First-principles data

When rhombohedral ScHf₄N₅ in R3̄m, rhombohedral is calculated with DFT (r2SCAN), the shear modulus μ is 167 GPa and the Young modulus is 414 GPa.
We ran DFT (r2SCAN) on Mg2NbN3 in C2/c and found that its shear modulus μ is 76 GPa and its Young modulus is 197 GPa.
When the (401̄) face of monoclinic Bi₄TeS₅ in Cm, monoclinic is calculated with r2SCAN+rVV10, the γ_surf is 0.36 J/m².
We ran DFT (r2SCAN) on the (111) face of tetragonal copper zinc tin selenide (Cu₂ZnSnSe₄) in I4̄2m, tetragonal and found that its γ_surf is 0.46 J/m².
When 1T-platinum(IV) selenide (scheme: MBD-FI, parts: layers) is calculated with HSE06 without dispersion (on r2SCAN+rVV10's structures), the HSE06 exfoliation energy without dispersion correction is -4.5 meV/Å².
We ran DFT (r2SCAN) on the (12̄2) face of triclinic Ta₈Nb₃W₂ in P1̄, triclinic and found that its work function is 4.77 eV.
We ran the study of a defect (r2SCAN, along one configuration coordinate) on the Pd_Sc defect in orthorhombic discandium trisulfide (Sc₂S₃) in Fddd, orthorhombic and found that its FWHM of the defect emission band at room temperature is 0.39 eV and its HR factor of the defect is 13.1.
When Sc4SbTe4 in I4/m is calculated with r2SCAN+rVV10, the net magnetic moment μ is 0.00 μB per atom.
When the (001) face of tetragonal Ta₅Mo₄Fe in P4/mmm, tetragonal is calculated with DFT (r2SCAN), the γ_surf is 2.91 J/m².
When L1₂-ordered Pt₃Ag is calculated with DFT (r2SCAN), the crystal density is 18.42 g/cm^3, the energy above the convex hull of competing phases is 44 meV per atom, the atomisation energy per atom is 4.95 eV atom⁻¹ and the density of states at the Fermi level is 0.81 per eV per atom.
When Sc4V23FeGe24 in C2 is calculated with DFT (PBEsol), the maximum local magnetic moment is 1.81 μB, the magnetization is 0.04 T, the modulus of the electron spin polarization P(EF) is 15 % and the min(E_non-FM) − EFM is 8 meV per magnetic atom.
We ran DFT (r2SCAN) on orthorhombic AcMgIn₂ in Pnma, orthorhombic and found that its crystal density is 6.66 g/cm^3, its energy above the convex hull of competing phases is 31 meV per atom, its atomisation energy per atom is 3.01 eV atom⁻¹ and its density of states at the Fermi level is 0.49 per eV per atom.
We ran DFT (r2SCAN) on monoclinic LaIn₃S₆ in P2₁/m, monoclinic and found that its optical dielectric constant calculated with r2SCAN is 7.57.
When the (001) surface of LaAg2Bi2 in P4/nmm is calculated with the study of adsorption in HSE06+D4 (starting from r2SCAN's structures), the HSE06-D4 Ead of H is -0.17 eV, the HSE06-D4 Ead of S is -0.68 eV and the HSE06+D4 adsorption energy difference (H minus S) is 0.51 eV.
When interstitial H in HfPd9Sn2 in P4/mmm is calculated with DFT (r2SCAN), the binding energy of an extra hydrogen atom to the host lattice is 0.03 eV, the relaxation volume Ω_rel of an interstitial hydrogen atom is 1.9 Å3 and the difference in total cell magnetic moment (with minus without one interstitial H atom) is 0.00 μB.
When orthorhombic Y₃Ni₇Ge₄ in Immm, orthorhombic is calculated with DFT (r2SCAN), the shear modulus μ is 67 GPa and the Young modulus is 171 GPa.